Computed values

chalcopyrite zinc germanium arsenide by r2SCAN+rVV10 => lowest optical vibration at Γ 72 cm⁻¹, highest vibration at Γ, with the longitudinal shift 286 cm⁻¹